Calculated properties

We ran LDA on r2SCAN+rVV10 geometries on the TiN/Al₀.₆₇Sc₀.₃₃N/TiN stack in short circuit ((0001)-oriented wurtzite film, Ti-terminated (111) electrodes) (8 cation planes thick, ordered alloy with zigzag chains of the rarer cation, rock-salt TiN strained to fit the film, single domain, with 1/3 N added for each outermost cation at its top interface, polarized toward the top interface) (remark: the same calculation in HSE06 missed its lab check; the electrode is strained by up to 5.6%) and found that its E_C − E_F at the interface that the polarisation points away from is 0.46 eV, its Schottky barrier for electrons Φ_Bn (P toward the contact) is 1.29 eV, its hole barrier height for polarization directed away from the interface is 2.37 eV and its φ_Bp at the interface where P points from the film into the electrode is 1.54 eV. We ran scalar-relativistic CCSD(T) on the selenium–indium neutral-atom pair in isolation (pair energy minus the sum of the isolated-atom energies, lowest state found) (remark: not checked against measurements) and found that its interaction potential at an internuclear distance of 1 Å is 188.3 eV, its interaction potential at an internuclear distance of 1.1 Å is 118.0 eV, its interaction potential at an internuclear distance of 1.2 Å is 75.28 eV, its interaction potential at an internuclear distance of 1.3 Å is 48.50 eV, its interaction potential at an internuclear distance of 1.4 Å is 31.13 eV and its interaction potential at an internuclear distance of 1.5 Å is 19.57 eV. We ran r2SCAN on r2SCAN+rVV10 geometries on a surface Ga atom (bonded to 3 As, and to N of the adsorbate; 0.1 Å below the adsorbate-free surface's top heavy atom; one of 2 alike) beside the adsorbed product of the step Hf(NMe2)4 → Hf(NMe2)3* + NMe2* on bare GaAs(110) (coverage 0.74 per nm²) (remark: the product may have lower forms) and found that its ground-state q_Bader(Ga) is 1.01 e, its final-state partial charge on Ga from Bader analysis, including the charge of the core hole is 1.02 e and its initial-state Ga 2p3/2 CLS range over like atoms (max − min) is 0.31 eV. When the reaction O-H* + HfCl4 → O-HfCl3* + HCl on ZnO(0001) (wurtzite, hydroxylated, bridging OH 5.6/nm²) (1.08 nm² of surface per supercell) is calculated with r2SCAN+rVV10 (remark: not checked against measurements; other bonds change too; the polar slab has an unscreened field), the adsorbed-product state energy with respect to the isolated reactants is -2.97 eV, the ΔE_rxn (separated reactants → separated products) is -2.18 eV and the product desorption energy is 0.79 eV. When H loss from SiH₂OCH(CH₂N(CH₃)₂)(CH₃)* to give SiHOCH(CH₂N(CH₃)₂)(CH₃)* + H* on the Ni(111) facet is calculated with r2SCAN+rVV10//rev-vdW-DF2 (remark: not checked against measurements), the reaction energy for separately adsorbed reactants and products is -0.33 eV. We ran RPBE ΔSCF on r2SCAN+rVV10 geometries on a Cl atom (bonded to 3 Mo of the surface; one of 3 alike) of the adsorbed product of the step TiCl2* → TiCl* + Cl* (earlier: TiCl4 dissociates at its bond to Cl, then the fragment gives Cl to the face) on bare Mo(110) (coverage 0.89 per nm²) (remark: its lab check passed, but had no case like this; the product may have lower forms) and found that its Cl 2p3/2 binding energy (referenced to the Fermi level, calibrated to one measured line) is 199.38 eV. We ran r2SCAN+rVV10 on a free-standing (100) slab of polar orthorhombic (Pca21) ZrO₂ with 4 cation layers (P ∥ c, 2 × (O → 2 F) per face, 26 Å² cell) (remark: the same calculation in HSE06 missed its lab check; the k-mesh can miss a band edge) and found that its average bulk-referenced IP of the two surfaces is 9.39 eV. When atomic H adsorbed on Ru(0001) precovered with 0.6 cymene per nm² (1.59 nm² cell, cymene: p-cymene) is calculated with optB88-vdW//rev-vdW-DF2 (remark: the same calculation in rev-vdW-DF2 missed its lab check on clean surfaces), the formation energy relative to H₂(g) is -0.50 eV. When (111) cleavage through a layer of substitutional Mn on Al sites in Al (Fm3̄m, no. 225) (1 Mn per 4 primitive in-plane unit cells (planar density 3.63 × 10¹⁴ cm⁻²), electrically neutral cell, fracture plane between layers initially 2.30 Å apart) is calculated with RPBE on rescaled r2SCAN geometries (remark: not checked against measurements), the W_sep(with Mn) − W_sep(pure) per Mn atom for rigid cleavage is 0.27 eV, the maximum traction under rigid separation (estimated at the r2SCAN peak-traction opening) is 12.1 GPa and the relative change in cohesive strength vs. the pure crystal (estimated at the r2SCAN peak-stress separation) is 12.0 %. When the step in which adsorbed Rh(C₂H₅)(PF₃)₂ and adsorbed H react to give adsorbed Rh(PF₃)₂ and adsorbed C₂H₆ on Al/Rh-terminated RhAl(110) is calculated with rev-vdW-DF2, the TS Rh···C distance (bond cleavage) is 2.33 Å, the d(C–H) at the transition state for the incipient bond is 1.60 Å, the rigid-slab imaginary frequency at the first-order saddle point, given as a positive number is 796 cm^-1, the total net Bader charge of the adsorbed species in the TS geometry is -0.88 e and the ΔE_ZPE‡ for the forward reaction is 0.00 eV. We ran r2SCAN + Boltzmann transport with a constant relaxation time on LaCu₂ (P6/mmm, no. 191) (r2SCAN-optimized geometry) (remark: this method missed its lab check on Hall coefficients for a constant mean free path; the mean Hall coefficient's sign depends on the scattering that is assumed) and found that its low-field ordinary Hall constant at 295 K for a field applied along the a direction (positive if hole-like) is -0.849 ×10⁻¹⁰ m³/C, its weak-field ordinary Hall constant at 295 K for a c-axis field (positive if hole-like) is -1.09 ×10⁻¹⁰ m³/C and its direction-averaged ordinary low-field Hall coefficient R_H at 295 K (negative for electrons) is -0.930 ×10⁻¹⁰ m³/C. When the gas-phase reaction SiCl3(CH2CH2CH3) + Si(O)(OSiH3)3 → SiCl3(CH2CH2CH2) + Si(OH)(OSiH3)3 (second reactant: a molecular model of a non-bridging oxygen, which is an Si-O radical; surface modeled: silica) is calculated with transition-state theory with Eckart tunneling on PW6B95-D3(BJ)//ωB97X-D3(BJ) (remark: not checked against measurements; overstated, as the saddle lies below the reactants), the log₁₀ of the rate coefficient in cm³ molecule⁻¹ s⁻¹ at 100 °C in the high-pressure limit is -13.6, the log₁₀ of the rate coefficient in cm³ molecule⁻¹ s⁻¹ at 200 °C in the high-pressure limit is -14.4, the log₁₀ of the rate coefficient in cm³ molecule⁻¹ s⁻¹ at 300 °C in the high-pressure limit is -15.0 and the log₁₀ of the rate coefficient in cm³ molecule⁻¹ s⁻¹ at 400 °C in the high-pressure limit is -15.3. When a Zn atom (bonded to 4 O; 3.57 Å from the defect) at an O vacancy holding one H (charge +1; as H on metal; the missing O was bonded to 3 In and 1 Zn; nearest metals Zn at 2.0 Å, In at 2.2 Å, In at 2.2 Å, In at 2.7 Å and Zn at 3.3 Å) in non-crystalline In-Zn oxide of metal composition In:Zn = 1:1 is calculated with HSE06 on r2SCAN geometries (remark: such values missed their lab check; a learned potential made the glass), the zinc-67 quadrupolar coupling C_Q is 29.2 MHz. When an H atom (neighbours Zn at 1.74 Å (which has 3 O), In at 1.94 Å (5 O); nearest O at 2.57 and 2.69 Å) at an O vacancy holding one H (charge +1; as H on metal; the missing O was bonded to 1 In, 2 Ga and 1 Zn; nearest metals Zn at 1.9 Å, In at 2.0 Å, Ga at 2.4 Å, Ga at 2.9 Å and Ga at 3.2 Å) in amorphous 1:2:1 indium-gallium-zinc oxide is calculated with HSE06 on r2SCAN geometries (remark: such values missed their lab check, which had only other elements; a learned potential made the glass; includes a lasting rearrangement of the glass), the ²H quadrupolar coupling constant (C_Q) is 0.046 MHz and the EFG tensor asymmetry is 0.53. When an O atom (neighbours Ga at 1.81 Å (which has 3 O), Zn at 2.00 Å (4 O), In at 2.07 Å (6 O); 2.91 Å from the defect) at interstitial H (charge -1; as H on metal; nearest metals Ga at 1.6 Å, Zn at 3.0 Å, In at 3.0 Å, Zn at 3.1 Å and Ga at 3.2 Å) in amorphous InGaZnO4 (cooled at 270 K/ps) is calculated with r2SCAN meta-GGA (remark: not checked against measurements; a learned potential made the glass; usually not the lowest form at this charge; includes a lasting rearrangement of the glass; without the cell's charged background, about 0.2 eV higher per unit of positive charge; with the core hole its sign may differ), the initial-state O 1s core-level shift (CLS) from the mean O binding energy in the defect-free film is -0.20 eV and the defect-induced initial-state shift in the O 1s binding energy of the same atom is 0.24 eV. We ran RPBE on CH₃ on the bare rhodium (111) surface (non-dissociative adsorption, θ = 1.01 nm⁻²) (remark: the same calculation in r2SCAN+rVV10 missed its lab check) and found that its adsorbate binding energy E_b (more negative = stronger binding) is -1.46 eV. We ran r2SCAN+rVV10 on a free-standing (111) film of 8 cation layers cut from rhombohedral (R3) HfO2 (indexed on a 5.1 × 5.1 × 5.1 Å cell, bare, faces named by its polarization as cut) (remark: not checked against measurements; the film left that phase as it relaxed, and what it became depends on the search) and found that its mean cation–anion bond length in cation layer 1 (numbered from the positively polarized face) is 2.107 Å, its mean cation–anion bond length in cation layer 2 (numbered from the positively polarized face) is 2.115 Å, its mean cation–anion bond length in cation layer 3 (numbered from the positively polarized face) is 2.117 Å, its mean cation–anion bond length in cation layer 4 (numbered from the positively polarized face) is 2.116 Å, its mean cation–anion bond length in cation layer 5 (numbered from the positively polarized face) is 2.116 Å and its mean cation–anion bond length in cation layer 6 (numbered from the positively polarized face) is 2.115 Å. When the SiHBr₂(a) → SiHBr(a) + Br(a) step on the C49-TiSi₂(021) slab terminated by Si (bulk cell with a < c < b) is calculated with optB88-vdW//rev-vdW-DF2 (remark: the same calculation in rev-vdW-DF2 missed its lab check; the surface itself rearranges; no saddle, as the path falls straight to the products), the energy barrier of the proposed pathway from the adsorbed reactant is 0.13 eV. We ran B2GP-PLYP-D3(BJ)//ωB97X-D3(BJ) on the gas-phase reaction e + OsO₃F → OsO₂F + O⁺ + 2e (remark: not checked against measurements) and found that its minimum energy thermochemically required for the reaction at 0 K is 17.47 eV. When O interstitial in amorphous Ga₂O₃ (Fermi level at the CBM, chemical potential set by ½O₂, site forming a peroxide-type O–O dimer in the 0 charge state, with Ga neighbors at 1.86 and 2.16 Å from one atom and 1.90 and 2.16 Å from the other) is calculated with DD-PBE0 (remark: a learned potential made the glass; not checked against measurements, and a related check on crystals missed; one site in one model), the charged-state formation energy (q = 0) is 0.77 eV and the charged-state formation energy (q = -2) is -2.84 eV. We ran optB88-vdW//r2SCAN+rVV10 on MoO2Cl2 adsorbed on a full inhibitor layer of 1,2,4-triazole (bound by triazole + OH* → C2H2N3* + H2O; 2.7 per nm²), less one molecule per cell, on amorphous Al₂O₃ with 7.2 OH per 100 Å² of surface (1.11 nm² of surface per supercell) (remark: not checked against measurements; one patch of a glass that a learned potential made; the slab has a lower form) and found that its ΔE_ads for the molecularly adsorbed state (negative = stable) is -1.46 eV. When gaseous SiMe2I2 (name: diiododimethylsilane) is calculated with ωB97X-D3(BJ), the r(Si-C) (center to ligand) is 1.856 Å, the r(Si-I) (center to ligand) is 2.425 Å, the C–Si–C valence angle is 114 °, the smallest C–Si–I bond angle is 108 °, the ∠(C–Si–I)_max is 109 ° and the I–Si–I valence angle is 109 °. When the gas-phase reaction SiMe3(NEtMe) → SiHMe3 + MeN=CHMe is calculated with transition-state theory on ωB97M-V//PBE0-D3(BJ) (remark: not checked against measurements), the log10 k_uni (s⁻¹) in the high-pressure limit at 200 °C is -22.8, the log10 k_uni (s⁻¹) in the high-pressure limit at 300 °C is -16.5 and the log10 k_uni (s⁻¹) in the high-pressure limit at 400 °C is -12.1. When the gas-phase dissociative electron attachment e⁻ + WCl2(OH) → WCl2 + OH⁻ is calculated with B2GP-PLYP-D3(BJ)//ωB97X-D3(BJ) (remark: not checked against measurements; a ground state's spin is unsure), the minimum energy thermochemically required for the reaction at 0 K is 3.17 eV.